clean (0001) surface of ruthenium, band of the bend of CH bonded to two C, Pt and Ru (the 8th highest in wavenumber of 8 such; 2 modes per cell) at the reacting site after the step Pt(MeCp)Me3 → C9H15Pt* + H* (Pt(MeCp)Me3 dissociates at a C-H bond of the ring's methyl), 1.0 nm² supercell
functional: r²SCAN+rVV10
remark: such values missed their lab check in r2SCAN+rVV10; the product may have lower forms
lowest harmonic frequency in the band: 691 1/cm
harmonic vibrational frequency of the band's highest mode: 713 1/cm

Q³ α-cristobalite SiO₂(101) surface (4.9 SiOH nm⁻²), band of the skeletal bend at Mo bonded to five C and O (mixed with the skeletal bend at C bonded to Mo and O; 2 modes per cell) at the reacting site after the step Mo(CO)6 → Mo(CO)5* + CO, 1.6 nm² supercell
functional: r²SCAN+rVV10
remark: such values missed their lab check in r2SCAN+rVV10; the product may have lower forms
lowest harmonic frequency in the band: 614 1/cm
harmonic vibrational frequency of the band's highest mode: 644 1/cm

otherwise H-covered Ge(110), band of the Ge-H stretch of GeH bonded to three Ge (2 modes per cell) beside the reacting site before the step BH3(g) → BH2* + H* (at two bonded surface atoms (bare Ge and bare Ge)), 1.4 nm² cell
functional: r²SCAN+rVV10
lowest harmonic frequency in the band: 2019 1/cm
harmonic vibrational frequency of the band's highest mode: 2043 1/cm

hydroxylated monoclinic HfO₂(1̄11) slab carrying 2.3 bridging and 2.3 terminal OH groups per square nanometer, band of the bend of CH bonded to two C and Ru (mixed with the C-C stretch of CH bonded to two C and Ru; the 3rd highest in wavenumber of 4 such; 3 modes per cell) at the reacting site after the step O-H* + Ru(EtCp)(dmpd) → O-Ru(EtCp)* + Hdmpd (dmpd = 2,4-dimethylpentadienyl), 1.3 nm² supercell
functional: r²SCAN+rVV10
remark: such values missed their lab check in r2SCAN+rVV10; the product may have lower forms
lowest harmonic frequency in the band: 1019 1/cm
harmonic vibrational frequency of the band's highest mode: 1068 1/cm

Si(100)-(2×1), with one H on each dimer atom, band of the skeletal bend at CH bonded to two C and Hf (mixed with the bend of CH bonded to two C and Hf; the highest in wavenumber of 3 such; 2 modes per cell) at the reacting site after the step Si-H* + Hf(MeCp)2Me(OMe) → Si-Hf(MeCp)2(OMe)* + CH4, 1.2 nm² cell
functional: r²SCAN+rVV10
remark: the product may have lower forms
lowest harmonic frequency in the band: 863 1/cm
harmonic vibrational frequency of the band's highest mode: 868 1/cm

β-Si3N4(0001) with 6.0 NH2 and 6.0 NH per nm², band of the antisymmetric C-H stretch of CH3 bonded to O (4 modes per cell) at the reacting site after the step N-H* + Si(nPr)(OMe)3 → N-Si(nPr)(OMe)2* + MeOH, 1.5 nm² cell
functional: r²SCAN+rVV10
remark: such values missed their lab check in r2SCAN+rVV10; the product may have lower forms
lowest harmonic frequency in the band: 3047 1/cm
harmonic vibrational frequency of the band's highest mode: 3076 1/cm
ν̃_harm (E ⊥ surface): 3073 1/cm
harmonic vibrational wavenumber for polarisation in the surface plane: 3060 1/cm

bare Mo(110), band of the in-plane vibration of H bonded to three Mo (mixed with the up-and-down vibration of H bonded to three Mo; the 3rd highest in wavenumber of 3 such; 2 modes per cell) at the reacting site before the step SiH2* → SiH* + H* (earlier: SiH4 dissociates at its bond to H, then the fragment gives H to the face), 1.1 nm² cell
functional: r²SCAN+rVV10
remark: such values missed their lab check in r2SCAN+rVV10
lowest harmonic frequency in the band: 784 1/cm
harmonic vibrational frequency of the band's highest mode: 807 1/cm